{"formula": "Bi4SrS7", "sg": "Cm", "xc": "r2SCAN+rVV10", "mean electron mass [m_e]": 0.34}
{"formula": "TaBi2AgO6", "sg": "P21/c", "xc": "DFT-r2SCAN", "mean electron mass [m_e]": 0.47}
{"formula": "CuYS2", "sg": "P2/m", "xc": "DFT-r2SCAN", "mean electron mass [m_e]": 0.51}
{"formula": "In2F3", "sg": "C2/m", "xc": "DFT-r2SCAN", "mean electron mass [m_e]": 0.65}
{"formula": "Li4P2O7", "sg": "C2/c", "xc": "DFT-r2SCAN", "mean electron mass [m_e]": 0.63}
{"formula": "ZrTe5", "sg": "Cm", "xc": "r2SCAN+rVV10", "mean electron mass [m_e]": 0.18}
{"formula": "NaMn6(P3O10)(P2O7)2", "sg": "P21/m", "xc": "r2SCAN+U", "mean electron mass [m_e]": 0.51}
{"formula": "Bi2Mn2Ba2O", "sg": "P63/mmc", "xc": "r2SCAN+rVV10", "mean electron mass [m_e]": 0.47}
{"formula": "KBiGeS4", "sg": "P21/c", "xc": "r2SCAN+rVV10", "mean electron mass [m_e]": 0.63}
{"formula": "Mo2La3O10", "sg": "P1", "xc": "r2SCAN+U", "mean electron mass [m_e]": 6.30}
{"formula": "C30H32Cl2Cu2N6O2S2", "sg": "C2/m", "xc": "r2SCAN+rVV10", "mean electron mass [m_e]": 6.60}
{"formula": "AuLiF6", "sg": "R-3", "xc": "DFT-r2SCAN", "mean electron mass [m_e]": 9.60}
{"formula": "perovskite CrPrO3", "xc": "r2SCAN+U", "mean electron mass [m_e]": 1.10}
{"formula": "C10H6N2O4", "sg": "P-1", "xc": "r2SCAN+rVV10", "mean electron mass [m_e]": 10.00}
{"formula": "AuP2O6", "sg": "C2/c", "xc": "DFT-r2SCAN", "mean electron mass [m_e]": 34.00}
{"formula": "CaHgAl2Br8", "sg": "R-3", "xc": "r2SCAN+rVV10", "mean electron mass [m_e]": 2.00}
{"formula": "CdKP", "sg": "P4/nmm", "xc": "r2SCAN+rVV10", "mean electron mass [m_e]": 0.16}
{"formula": "KEuSO4F", "sg": "P-1", "xc": "DFT-r2SCAN", "mean electron mass [m_e]": 0.57}
{"formula": "C6H10N4", "sg": "P21/c", "xc": "r2SCAN+rVV10", "mean electron mass [m_e]": 2.20}
{"formula": "K2HfH6", "sg": "P-62m", "xc": "DFT-r2SCAN", "mean electron mass [m_e]": 2.00}
{"formula": "ScSrPO", "sg": "Pmc21", "xc": "DFT-r2SCAN", "mean electron mass [m_e]": 1.10}
{"formula": "AmK6O6", "sg": "R-3", "xc": "DFT-r2SCAN", "mean electron mass [m_e]": 29.00}
{"formula": "Al2EuS4", "sg": "Cccm", "xc": "DFT-r2SCAN", "mean electron mass [m_e]": 0.67}
{"formula": "Cs2HfAt6", "sg": "Fm-3m", "xc": "r2SCAN+rVV10", "mean electron mass [m_e]": 1.20}
{"formula": "Re2NiBa4O12", "sg": "R-3m", "xc": "r2SCAN+U", "mean electron mass [m_e]": 2.50}
{"formula": "Na2SiP2", "sg": "Ibam", "xc": "DFT-r2SCAN", "mean electron mass [m_e]": 0.67}
{"formula": "V4O7F5", "sg": "P1", "xc": "r2SCAN+U", "mean electron mass [m_e]": 3.60}
{"formula": "MgNaKTe2", "sg": "I-4m2", "xc": "r2SCAN+rVV10", "mean electron mass [m_e]": 0.24}
{"formula": "AgNbO7Se2", "sg": "Cmcm", "xc": "r2SCAN+rVV10", "mean electron mass [m_e]": 1.60}
{"formula": "AuK5O2Se", "sg": "P4/mmm", "xc": "r2SCAN+rVV10", "mean electron mass [m_e]": 0.96}
{"formula": "NaCd2CrF8", "sg": "Cmmm", "xc": "r2SCAN+U", "mean electron mass [m_e]": 1.60}
{"formula": "MoYN3", "sg": "P21/m", "xc": "DFT-r2SCAN", "mean electron mass [m_e]": 0.99}